gas-phase dissociation StBu → tBu + S, parent molecule: tert-butanethiyl radical
functional: ωB97M-V//ωB97X-D3(BJ)
remark: not checked against measurements
bond dissociation energy at 0 K: 2.98 eV

dissociation of CH4 into CH3 and H in the gas phase
functional: ωB97M-V//ωB97X-D3(BJ)
remark: not checked against measurements
bond dissociation energy at 0 K: 4.46 eV

gas-phase dissociation CF3C≡CH → CF2CCH + F, parent molecule: 3,3,3-trifluoropropyne
functional: ωB97M-V//ωB97X-D3(BJ)
remark: not checked against measurements
bond dissociation energy at 0 K: 4.96 eV

unimolecular gas-phase decomposition of IrH(CO)4 to IrH(CO)3 + CO
functional: r2SCAN-D4//ωB97X-D3(BJ)
remark: not checked against measurements
bond dissociation energy at 0 K: 1.42 eV

the gas-phase dissociation AlMeI → AlMe + I
functional: CCSD(T)//ωB97X-D3(BJ)
remark: not checked against measurements
bond dissociation energy at 0 K: 2.06 eV

gas-phase dissociation HNsBu2 → CH3CHNHCH(CH3)CH2CH3 + C2H5, parent molecule: di-sec-butylamine
functional: B2GP-PLYP-D3(BJ)//ωB97X-D3(BJ)
remark: not checked against measurements
bond dissociation energy at 0 K: 3.23 eV

dissociation of GaCl3(NH3) into GaCl2(NH3) and Cl in the gas phase
functional: B2GP-PLYP-D3(BJ)//ωB97X-D3(BJ)
remark: not checked against measurements
bond dissociation energy at 0 K: 4.49 eV

gas-phase dissociation AlMe2(OtBu) → AlMe(OtBu) + CH3
functional: PBE0-D3(BJ)//ωB97X-D3(BJ)
remark: not checked against measurements
bond dissociation energy at 0 K: 3.37 eV

dissociation of C2H5I into CH3CHI and H in the gas phase, parent molecule: iodoethane
functional: PBE0-D3(BJ)//ωB97X-D3(BJ)
remark: not checked against measurements
bond dissociation energy at 0 K: 4.01 eV

unimolecular gas-phase decomposition of Ru(NH2)2 to Ru(NH2) + NH2
functional: B2GP-PLYP-D3(BJ)//ωB97X-D3(BJ)
remark: not checked against measurements; a ground state's spin is unsure
bond dissociation energy at 0 K: 3.17 eV

dissociation of SiCl(OSiH3) into Si(OSiH3) and Cl in the gas phase
functional: PBE0-D3(BJ)//ωB97X-D3(BJ)
remark: not checked against measurements
bond dissociation energy at 0 K: 4.61 eV

gas-phase dissociation InH(NMe2)2 → InH(NMe2) + NMe2
functional: ωB97M-V//ωB97X-D3(BJ)
remark: not checked against measurements
bond dissociation energy at 0 K: 2.50 eV

gas-phase dissociation SiMe2(OH)2 → SiMe(OH)2 + CH3
functional: CCSD(T)//ωB97X-D3(BJ)
remark: not checked against measurements
bond dissociation energy at 0 K: 4.06 eV

dissociation of TaCl3Br2 into TaCl3Br and Br in the gas phase
functional: ωB97M-V//ωB97X-D3(BJ)
remark: not checked against measurements
bond dissociation energy at 0 K: 2.72 eV

gas-phase dissociation PGMEA → CH3OCH2CH(O)CH3 + CH3CO, parent molecule: 1-methoxy-2-propyl acetate
functional: PBE0-D3(BJ)//ωB97X-D3(BJ)
remark: not checked against measurements
bond dissociation energy at 0 K: 4.13 eV

gas-phase dissociation 4-ClC6H4NH2 → C6H6N (SMILES Nc1cc[c]cc1) + Cl, parent molecule: 4-chloroaniline
functional: ωB97M-V//ωB97X-D3(BJ)
remark: not checked against measurements
bond dissociation energy at 0 K: 4.25 eV

the gas-phase dissociation GaMe(OAc) → GaMe + OAc
functional: B2GP-PLYP-D3(BJ)//ωB97X-D3(BJ)
remark: not checked against measurements
bond dissociation energy at 0 K: 3.12 eV

the gas-phase dissociation GeH2(NH3) → GeH(NH3) + H
functional: CCSD(T)//ωB97X-D3(BJ)
remark: not checked against measurements
bond dissociation energy at 0 K: 3.03 eV

the gas-phase dissociation GeH3(tBu) → GeH2(tBu) + H
functional: r2SCAN-D4//ωB97X-D3(BJ)
remark: not checked against measurements
bond dissociation energy at 0 K: 3.46 eV

the gas-phase dissociation GeH3(SiMe3) → GeH3 + SiMe3
functional: PBE0-D3(BJ)//ωB97X-D3(BJ)
remark: not checked against measurements
bond dissociation energy at 0 K: 3.17 eV

the gas-phase dissociation MoHCl2 → MoCl2 + H
functional: CCSD(T)//ωB97X-D3(BJ)
remark: not checked against measurements
bond dissociation energy at 0 K: 2.46 eV

gas-phase dissociation BHMe → BH + CH3
functional: PBE0-D3(BJ)//ωB97X-D3(BJ)
remark: not checked against measurements
bond dissociation energy at 0 K: 3.89 eV

the gas-phase dissociation Ni(C2Me2)(CO)2 → Ni(C2Me2)(CO) + CO, C2Me2: 2-butyne
functional: B2GP-PLYP-D3(BJ)//ωB97X-D3(BJ)
remark: not checked against measurements
bond dissociation energy at 0 K: 1.83 eV

the gas-phase dissociation ZnCl(NC4H8) → Zn(NC4H8) + Cl, ligand: pyrrolidino
functional: PBE0-D3(BJ)//ωB97X-D3(BJ)
remark: not checked against measurements
bond dissociation energy at 0 K: 4.51 eV

unimolecular gas-phase decomposition of Fe(CO)(NO)2 to Fe(CO)(NO) + NO
functional: PBE0-D3(BJ)//ωB97X-D3(BJ)
remark: not checked against measurements
bond dissociation energy at 0 K: 2.08 eV

dissociation of SnBrI3 into SnI3 and Br in the gas phase
functional: CCSD(T)//ωB97X-D3(BJ)
remark: not checked against measurements
bond dissociation energy at 0 K: 2.87 eV

unimolecular gas-phase decomposition of Si2H5Cl to SiH2Cl + SiH3, parent molecule: chlorodisilane
functional: PBE0-D3(BJ)//ωB97X-D3(BJ)
remark: not checked against measurements
bond dissociation energy at 0 K: 3.15 eV

the gas-phase dissociation CHI → CI + H
functional: r2SCAN-D4//ωB97X-D3(BJ)
remark: not checked against measurements; a ground state's spin is unsure
bond dissociation energy at 0 K: 3.29 eV

the gas-phase dissociation AlCl(NCO) → Al(NCO) + Cl
functional: CCSD(T)//ωB97X-D3(BJ)
remark: not checked against measurements
bond dissociation energy at 0 K: 3.01 eV

gas-phase dissociation ZrCl3(NHMe) → ZrCl3 + NHMe
functional: ωB97M-V//ωB97X-D3(BJ)
remark: not checked against measurements
bond dissociation energy at 0 K: 4.01 eV

the gas-phase dissociation IrO2Br → IrO2 + Br
functional: B2GP-PLYP-D3(BJ)//ωB97X-D3(BJ)
remark: not checked against measurements
bond dissociation energy at 0 K: 3.14 eV

gas-phase dissociation GeMeI3 → GeI3 + CH3
functional: PBE0-D3(BJ)//ωB97X-D3(BJ)
remark: not checked against measurements
bond dissociation energy at 0 K: 2.86 eV